According to r2SCAN, As replacing Si at the metastable coincidence-site interface between tetragonal MoSi<sub>2</sub>(110) and α-quartz SiO<sub>2</sub>(0001) with O termination (one solute atom per 1.59 nm², matched at 9:7 surface cells, rotated by 19°, SiO2 strained by 4.4% and 4%) (remark: not checked against measurements; an idealized interface, with no sites tried inside the SiO2; the partner has distorted; the clean interface may be only metastable; may not be fully relaxed; the host has moments that may be an artifact; the conductor would break within itself first; the fracture surfaces are metastable; the bare oxygen-rich face may have a lower form) has an energy to move a solute from a substitutional site in bulk MoSi<sub>2</sub> to the MoSi<sub>2</sub> fracture surface (negative if bound) of -2.42 eV.
At the HSE06 on r2SCAN+rVV10 geometries level, polar Pca2₁ HfO<sub>2</sub> containing Eu on 6.25% of cation sites together with compensating O-site vacancies on 1.56% of O sites (stress-free, one quasi-random Hf30Eu2O63 cell, uniform polarization reversal with oxygen crossing the cation planes, through Pbcm) (remark: 4f levels left out) shows a calculated band gap E<sub>g</sub> (at the transition state) of 4.86 eV.
According to DD-PBE0 on HSE06 geometries, a vacancy–Li defect pair (V<sub>N</sub>–Li<sub>Al</sub>) in wurtzite aluminium nitride (charge +2, spin 1/2, about Cs symmetry, nucleus: N with 4 Al at 1.87 to 1.90 Å, 2.91 Å from the atom with the most spin) has an isotropic part of the nitrogen-14 hyperfine tensor of 2.49 MHz, an axial part b of the ¹⁴N hyperfine interaction (A∥ = a<sub>iso</sub> + 2b) of 2.52 MHz, a C<sub>Q</sub>(¹⁴N) of 0.24 MHz and a Voronoi spin population of the atom of 0.043 electrons.
At the PBEsol at r2SCAN's lattice level, C on O's site next to Mg on Hf's site in HfO2 (Pca21) (charge +2, at a 3-fold site of O, C1 symmetry, local vibrational mode: the highest of 3, mainly a stretch of O-C) (remark: its lab check passed, but had no case like this) shows a wave number within the harmonic approximation of 1288 cm-1.
According to ωB97M-V//ωB97X-D3(BJ), the gas-phase dissociative ionization e⁻ + Sc(NMe2)2(OH) → Sc(NMe2)2⁺ + OH + 2 e⁻ (remark: not checked against measurements) has a thermodynamic threshold energy at 0 K of 10.86 eV.
At the r2SCAN level, AlAs (F-43m) at 6.25% Zn occupancy of the Al site (1.4×10²¹ Zn atoms per cm³) (periodic array of neutral dopants, at the undoped r2SCAN lattice, no spin-orbit coupling) (remark: not checked against measurements) shows a doped-to-undoped band velocity ratio at the Fermi surface, corrected for supercell band folding of 1.01, a spectral weight of the unfolded band at the Fermi surface of 76 %, a Zn band character at E<sub>F</sub> of 6.0 % and a site-projected band weight at the Fermi surface (replaced atom, before doping) of 1.1 %.
At the r2SCAN+rVV10 level, (Ca, Hf)-codoped w-AlN with Ca on 8.33% and Hf on 8.33% of cation sites ((0001) film at +3% biaxial strain, one quasi-random Al40Ca4Hf4N48 cell, lowest unconstrained path found for polarization reversal in 48 formula units) shows a V<sub>TS</sub> per cation of 23.20 Å³, a c/a (TS) of 1.492 and a calculated band gap E<sub>g</sub> (at the transition state) of 3.02 eV.
According to r2SCAN on HSE06 geometries, an Y–Si defect pair (Y<sub>Al</sub>–Si<sub>Al</sub>) in sapphire (aluminium oxide) (charge 0, spin 1/2, about C3 symmetry, nucleus: O with 4 Al at 1.86 to 2.00 Å, 4.91 Å from the atom with the most spin, mean of 3 alike) (remark: this charge is never the stable one; in a test radical the isotropic part was over 25% off the all-electron value) has a ¹⁷O hyperfine coupling (A<sub>xx</sub> + A<sub>yy</sub> + A<sub>zz</sub>)/3 of -3.62 MHz and a ¹⁷O dipolar hyperfine coupling T (A∥ = a<sub>iso</sub> + 2T) of -0.58 MHz.
At the rev-vdW-DF2 level, bond cleavage in CH<sub>3</sub>OH* to yield CH<sub>3</sub>O* and H* on Mo(110) with an acetylacetonate adlayer of 2.3 ligands nm⁻² (1.75 nm² cell, acac: acetylacetonate) (remark: the layer has a lower arrangement that the search missed; the barrier may be too high, as the path starts above the reactants' lowest state) shows a r(O···H) of the scissile bond in the transition structure of 1.18 Å, a ν<sub>imag</sub> of the transition state (magnitude, slab frozen) of 1011 cm-1, a net charge on the adsorbate at the saddle point (Bader partitioning) of -0.32 e and a ZPVE correction to the forward barrier height of -0.19 eV.
At the r2SCAN+rVV10//rev-vdW-DF2 level, the reaction AlH(Cp)* → AlH* + (Cp)* on Al-terminated D023-ZrAl3(110) (remark: this method puts whole depositions too far uphill) shows a reaction energy with each species adsorbed separately of 0.18 eV.
According to r2SCAN+rVV10//rev-vdW-DF2, the reaction NH3* → NH2* + H* on Ir(211) precovered with 14.6 F per nm² (1.09 nm² cell) (remark: the same calculation in rev-vdW-DF2 missed its lab check on clean surfaces' barriers; the layer has a lower arrangement that the search missed; the barrier may be too high, as the path starts above the reactants' lowest state; the surface itself rearranges; the layer rearranges into a higher form than its reference, and a lower one may exist) has an E<sub>a</sub> from the adsorbed reactant of 2.73 eV, an E<sub>TS</sub> relative to the gas-phase reactant of 0.04 eV and a transition-state energy relative to that on the clean surface, both referenced to the gas phase of 0.76 eV.
At the DD-PBE0 on HSE06 geometries level, an Y–B defect pair (Y<sub>Hf</sub>–B<sub>Si</sub>) in HfSiO<sub>4</sub> (hafnium(IV) silicate) (I4<sub>1</sub>/amd, tetragonal) (charge -1, spin 1/2, about Cs symmetry, nucleus: Hf with 8 O at 2.06 to 2.45 Å, 2.2 Å from the atom with the most spin) shows a Voronoi spin population of the atom of -0.007 electrons.
At the HSE06 on r2SCAN geometries level, an O atom (bonded to 2 In and 1 Zn; to 2 In and 2 Zn without the defect; 3.99 Å from the defect) at an O vacancy holding one H (charge -1; as H on metal; the missing O was bonded to 1 In, 1 Ga and 2 Zn; nearest metals Zn at 1.9 Å, Zn at 2.0 Å, Ga at 2.0 Å, In at 2.2 Å and Zn at 2.8 Å) in non-crystalline In–Ga–Zn oxide with [In]:[Ga]:[Zn] = 1:3:6 (remark: such values missed their lab check; a learned potential made the glass; it may ionize in a larger cell; metals trap two of the electrons, and in HSE06 such forms are almost never as stable as charge +1; the sign means little, as η is near 1) shows a ¹⁷O C_Q of 5.40 MHz.
At the r2SCAN with semicore states level, a Zn atom (bonded to 4 O at 1.99 to 2.14 Å) in amorphous GaZnO_x (Ga/Zn = 1/5) (defect-free, quenched sample 5) (remark: such values missed their lab check; a learned potential made the glass) shows a ⁶⁷Zn NMR quadrupolar coupling parameter C_Q of 20.8 MHz.
At the TASK level, substitutional N on an O site near the amorphous HfO<sub>2</sub>/amorphous InGa<sub>3</sub>Zn<sub>2</sub>O<sub>8</sub> interface (2.3 Å into the amorphous InGa3Zn2O8 from interface 1, at a site bonded to 2 Ga + 1 In) (remark: one site in one model; includes a wider rearrangement of the stack; not converged with the cell's size; the same calculation in HSE06 missed its lab check) shows an E<sub>t</sub> − E<sub>v</sub> (+1/0), a-InGa<sub>3</sub>Zn<sub>2</sub>O<sub>8</sub> of 1.17 eV and an E<sub>t</sub> − E<sub>v</sub> (0/-1), a-InGa<sub>3</sub>Zn<sub>2</sub>O<sub>8</sub> of 1.33 eV.
According to HSE06 on r2SCAN geometries, bulk ZnO (P63mc) in which rhenium occupies 2.78% of the zinc positions (impurity density 1.2×10²¹ cm⁻³) (periodic array of neutral dopants, at the undoped r2SCAN lattice, site symmetry 1, no spin-orbit coupling) (remark: not checked against measurements) has a calculated E<sub>g</sub> (undoped host) of 2.514 eV.